tetragonal AgZnAsO4 (space group I-4, #82)
functional: PBEsol
Hill-averaged shear modulus GH: 15.75 GPa
modulus of elasticity (Hill average): 42.56 GPa
elastic stiffness coefficient c11: 80.00 GPa
elastic stiffness coefficient c12: 60.41 GPa
elastic stiffness coefficient c13: 39.36 GPa

tetragonal Sr2Ir2GaGe (space group P4mm, #99)
functional: PET-OMAD-S (machine-learned potential)
Hill-averaged shear modulus GH: 37.10 GPa
modulus of elasticity (Hill average): 88.99 GPa
elastic stiffness coefficient c11: 133.1 GPa
elastic stiffness coefficient c12: 33.03 GPa
elastic stiffness coefficient c13: 28.03 GPa
elastic stiffness coefficient c33: 49.91 GPa

triclinic InPS2Se2 (space group P1, #1)
functional: PET-MAD-S 1.6 (machine-learned potential)
Hill-averaged shear modulus GH: 11.88 GPa
modulus of elasticity (Hill average): 29.90 GPa
Poisson's ratio (Voigt–Reuss–Hill average): 0.258
longitudinal sound speed in the polycrystalline material: 3.111 km s⁻¹
isotropic aggregate VS: 1.776 km s⁻¹
Debye temperature derived from elastic moduli: 195.8 K

orthorhombic Ti4SiCN2 (space group Pmm2, #25)
functional: PBEsol
Hill-averaged shear modulus GH: 30.69 GPa
modulus of elasticity (Hill average): 85.98 GPa
Poisson's ratio (Voigt–Reuss–Hill average): 0.401
longitudinal sound speed in the polycrystalline material: 6.598 km s⁻¹
isotropic aggregate VS: 2.688 km s⁻¹
Debye temperature derived from elastic moduli: 388.5 K

rhombohedral Mg2CdZnO4 (space group R3m, #160)
functional: PET-OMAD-S (machine-learned potential)
Hill-averaged shear modulus GH: 80.74 GPa
modulus of elasticity (Hill average): 206.2 GPa
elastic stiffness coefficient c11: 261.9 GPa
elastic stiffness coefficient c12: 96.22 GPa
elastic stiffness coefficient c13: 92.85 GPa
elastic stiffness coefficient c33: 301.4 GPa

orthorhombic Ga3BP3Sb (space group Amm2, #38)
functional: PET-MAD-S 1.6 (machine-learned potential)
Hill-averaged shear modulus GH: 56.51 GPa
modulus of elasticity (Hill average): 138.3 GPa
Poisson's ratio (Voigt–Reuss–Hill average): 0.224
estimated Vickers hardness (empirical correlation): 8.534 GPa
longitudinal sound speed in the polycrystalline material: 5.882 km s⁻¹
isotropic aggregate VS: 3.508 km s⁻¹

orthorhombic EuScZn4 (space group Pmmm, #47)
functional: PET-OMat-S (machine-learned potential)
Hill-averaged shear modulus GH: 27.89 GPa
modulus of elasticity (Hill average): 71.02 GPa
Poisson's ratio (Voigt–Reuss–Hill average): 0.274
longitudinal sound speed in the polycrystalline material: 3.733 km s⁻¹
isotropic aggregate VS: 2.084 km s⁻¹
Debye temperature derived from elastic moduli: 255.5 K

orthorhombic Ta3Rh5 (space group Amm2, #38)
functional: PET-MAD-S 1.6 (machine-learned potential)
Hill-averaged shear modulus GH: 74.61 GPa
modulus of elasticity (Hill average): 200.3 GPa
Poisson's ratio (Voigt–Reuss–Hill average): 0.343
longitudinal sound speed in the polycrystalline material: 4.631 km s⁻¹
isotropic aggregate VS: 2.267 km s⁻¹
Debye temperature derived from elastic moduli: 306.6 K